DFT results

[DFT-HSE06] β-indium(III) selenide (No. 166), carriers: both: least vertical distance from the electrons' band to the next, near its edge, in HSE06, up to 5 eV = 2.96 eV, hole mass in HSE06, in the lightest direction = 0.28 mₑ, hole mass in HSE06, in the heaviest direction = 1.34 mₑ, assured density-of-states mass of the holes in HSE06 = 3.22 mₑ, complexity factor of the holes in HSE06 = 12.9, assured complexity factor of the holes in HSE06 = 12.9